Simulation summary

Calculations on an O atom (bonded to 1 In, 1 Ga and 2 Zn at 2.00 to 2.36 Å) in InGaZnO₄ (amorphous, quench rate = 3 K/ps) (defect-free, quenched sample 3) with HSE06 on r²SCAN geometries (remark: such values missed their lab check; a learned potential made the glass) yield a ¹⁷O quadrupolar coupling constant C_Q of 2.45 MHz.
Calculations on one V atom on a perfect InSe monolayer without a substrate (where it lands, in a periodic sheet of 64 atoms) with r²SCAN+rVV10 (remark: the spin state depends on the k-mesh) yield a HOMO level, with the atom-side vacuum level as zero of -4.08 eV and a bottom empty electronic level, measured from the vacuum level on the side where the atom sits of -3.92 eV.
With r²SCAN+rVV10, we obtain for SnO₂ (rutile) (stress-free, space group P42/mnm, the ideal rutile cell's axes a ≤ b) a lattice parameter along the a axis of 4.747 Å, a b lattice parameter of 4.747 Å, a cell parameter along the c axis of 3.201 Å and a cell volume per formula unit of 36.07 Å³.
When SiC (4H, P63mc) is measured, the defect level below the conduction band is 275 meV (for S, donor, hexagonal site (assignment uncertain), Hall effect). Calculations on S on C's site in 4H-SiC in P63mc (in its lowest form at each charge) with DFT-r2SCAN (remark: not checked against measurements) yield a (0/+) defect level above the top of the valence band of 2.30 eV, a d(E_T − E_V)/dp, +1/0 level of 5 meV/GPa and a pressure derivative of the (+1/0) level depth below the conduction-band minimum of -3 meV/GPa.
Calculations on interstitial hydrogen near the interface between amorphous Al₂O₃ and the underlying amorphous InGa₃Zn₂O₈ (1.9 Å into the amorphous Al2O3 from interface 1, bonded to 1 O at charge +1, bonded to 1 Ga at charge -1) with DFT-HSE06 (remark: one site in one model) yield an integrated spin density in charge state +1 of 0.00 μ_B, a distance from the H atom to its nearest bonded neighbor, O, in the +1 charge state of 0.957 Å and an intrinsic atomic orbital charge, H atom, q = +1 of 0.39 e.
Calculations on TiFe in Pm-3m (r2SCAN structure) with PBEsol + Boltzmann transport with a constant mean free path (remark: the same calculation in r2SCAN missed its lab check) yield a 1/(e·abs(mean R_H)) at 295 K of 2.24 ×10²² cm⁻³ and a Hall mobility at 295 K normalized to a 1 nm mean free path of 1.37 cm²/(V s).
Calculations on MoCl5 adsorbed on a full inhibitor layer of HCOOH (bound by HCOOH → CHO2* + ½ H2; 7.4 per nm²) on bare W(110) (1.48 nm² cell) with transition-state theory on r²SCAN+rVV10 (remark: not checked against measurements; with estimated vibrations) yield an Arrhenius E_a for molecular desorption at 400 °C of 1.85 eV, a lg(A/s⁻¹) for desorption of the undissociated molecule, T = 400 °C of 17.7, a log10 of the molecular desorption rate constant in s⁻¹ at 250 °C of -0.2, a log10 of the molecular desorption rate constant in s⁻¹ at 400 °C of 3.8 and a log10 of the molecular desorption rate constant in s⁻¹ at 550 °C of 6.3.
With LAK on r²SCAN geometries, we obtain for a Ga atom (bonded to 5 O; 3.93 Å from the defect) at an O vacancy (charge +2; the missing O was bonded to 3 In and 1 Ga; nearest metals In at 2.2 Å, Ga at 2.2 Å, In at 2.4 Å, In at 2.7 Å and Zn at 3.0 Å) in amorphous In-Ga-Zn-O (In:Ga:Zn = 4:1:1) (remark: such values missed their lab check; a learned potential made the glass; includes a lasting rearrangement of the glass) a ⁷¹Ga QCC (C_Q) of 13.8 MHz.
With DFT-r2SCAN, we obtain for layered hexagonal GaN doped with 8.33 cat% B, held flat (clamped to the wurtzite phase's (0001) plane at +3% biaxial strain, one quasi-random Ga44B4N48 cell) (remark: not checked against measurements) a cell parameter a of 3.226 Å and a unit-cell edge c of 4.952 Å.
With DFT-PBEsol, we obtain for Si randomly substituted for Ru in hexagonal ruthenium in P6₃/mmc, hexagonal (6.2 per 100 lattice sites) a smallest nearest-neighbour separation between silicon atoms of 2.76 Å, a d_min(Si–Ru) of 2.53 Å and a smallest nearest-neighbour separation between ruthenium atoms of 2.56 Å.
Calculations on the reaction H(surface) + 1/2 Br2(g) → Br(surface) + 1/2 H2(g) on (100)-(2×1) Si₀.₅Ge₀.₅ with a single H on each dimer atom, after trading 0.8 H per nm² for Br (1.23 nm² cell) with HSE06//r²SCAN+rVV10 (remark: r2SCAN+rVV10 missed its lab check on metals; one random arrangement of the alloy) yield a mean ΔE_rxn from zero up to this coverage of -1.27 eV.
With DFT-r2SCAN, we obtain for Mn-doped Σ9 (221)[1-10] symmetric tilt grain boundary of fcc Cu (most stable site, one solute atom per 0.77 nm²) a distance between the manganese solute and its closest copper neighbor of 2.40 Å, a Bader charge of the Mn solute of 0.77 e, a Hirshfeld magnetic moment of the manganese solute of 4.02 μ_B and a Voronoi volume of the Mn solute of 13.3 Å³.
With B3LYP-D4/C-PCM with no outer waters, we obtain for aqueous [Ru(OH)3(H2O)3]⁺ (octahedral, triplet) an O–H distance for the bond involving the most positive hydrogen atom of 0.973 Å, a vibrational ZPE of 307.5 kJ/mol and a coordination number of Ru of 6.
Calculations on HCOOH adsorbed on AlN(0001), with NH2 on three in four of the top Al atoms and NH3 on the rest (coverage 1.00 per nm², reacted: split into CHO2 (unbound) and H (on N), 1 O-H bond opened) with HSE06-D3//r²SCAN+rVV10 (remark: not checked against measurements; the slab has an unscreened polarization field; other products may be lower) yield a reaction energy for chemisorption from the gas, with reaction at the surface (negative = exothermic) of -0.94 eV.
Calculations on a C atom (in C10H24MoN3; bonded to 3 H and N; one of 2 alike) of the adsorbed product of the step O-H* + Mo(NtBu)2(NMe2)2 → O-Mo(NtBu)2(NMe2)* + HNMe2 on hydroxylated (-111) face of monoclinic-phase HfO₂ bearing 2.3 terminal and 2.3 bridging OH groups per square nanometer (coverage 0.76 per nm²) with HSE06 ΔSCF on r²SCAN+rVV10 geometries (remark: its lab check passed, but had no case like this; the product may have lower forms) yield a C 1s binding energy (referenced to the vacuum level of the adsorbate-free surface, calibrated to one measured line) of 290.04 eV.
With DFT-PBEsol, we obtain for Os_Ir at the 1/2⟨110⟩ edge dislocation in cubic iridium in Fm-3m, cubic (Burgers vector 1/2⟨110⟩, line along ⟨112⟩, glide plane (111), one defect per 9.4 Å of line) a nearest-neighbor distance of Os in the bulk of 2.69 Å and a q_Löwdin(Os), bulk of 0.18 e.